Computed values

[RPBE+D3] Bi₂SSeTe (R3m): heat of formation = -0.4 eV per atom
[DFT-PBEsol] CsK (P4/mmm): heat of formation = 0.0 eV per atom
[PBE+D2] Ga2TeSSe (Cc) (remark: doubtful: it includes the strain energy of another functional's geometry): heat of formation = -0.5 eV per atom
[DFT (LDA)] PtNiSi₂ (Pmn2₁) (remark: doubtful: it includes the strain energy of another functional's geometry): heat of formation = -0.6 eV per atom
[MACE-MPA-0+D3(BJ) (machine-learned potential)] delafossite copper indium oxide (R3̄m): heat of formation = -1.3 eV per atom
[PET-MAD-S 1.6+D3(BJ) (machine-learned potential)] calcium chloride (Fm3̄m): heat of formation = -2.8 eV per atom; vs lab value: CaCl2 (deformed rutile, Pnnm): formation enthalpy = -796 kJ/mol (298 K)
[DFT-PBEsol] AuScO₂ (P6₃/mmc): heat of formation = -2.3 eV per atom
[DFT-PBE] ScInGaAlS₆ (R3): heat of formation = -1.0 eV per atom